{"formula": "tetragonal AgCuMgSnTe₄", "sg": "I-4, no. 82", "xc": "HSE06", "calculated minimum direct band gap [eV]": 0.832}